Computed values

free-standing ZrO2 slab (parent phase: polar orthorhombic Pca21, orientation: (011), cation layers: 8), spontaneous polarization along c, positive termination takes up 1 NH2⁻ and negative termination 1 H⁺, both per 38 Å² / HSE06 on r2SCAN+rVV10 geometries (remark: not checked against measurements; the bare film is only metastable) / NH3 adsorption energy per pair of charges placed on the faces, relative to the clean slab (negative if exothermic) -1.773 eV